Computed values

The reaction F(g) → F(surface) on clean p(2×2)-reconstructed Si(100) surface with asymmetric (buckled) dimers after uptake of 13.5 F atoms/nm² (surface unit cell of 1.18 nm²) was studied in RPBE//r2SCAN+rVV10 (remark: r2SCAN+rVV10 missed its lab check on metals; a rebuilt layer, which a real surface needn't reach), where its mean differential reaction energy over the range from zero to this coverage equals -5.03 eV.
The reaction O(g) → O(surface) on bare ZrN(100) following oxygen adsorption, 28.6 × 10¹⁴ cm⁻² O added (surface unit cell of 0.84 nm²) was studied in RPBE//r2SCAN+rVV10 (remark: not checked against measurements; a rebuilt layer, which a real surface needn't reach; its electronic state is in doubt; the slab may be too thin), where its mean differential reaction energy over the range from zero to this coverage equals -5.73 eV.